Q: What does r2SCAN on HSE06 geometries give for a Mo-for-Al substitution (Mo_Al) in 2H-AlN (charge -1, spin 2, about C1 symmetry, nucleus: N with 3 Al at 1.82 to 1.84 Å and 1 Mo at 2.18 Å, 2.18 Å from the atom with the most spin) (remark: the sign means little, as η is near 1)?
A: The quadrupole coupling eQVzz/h of ¹⁴N is 0.32 MHz.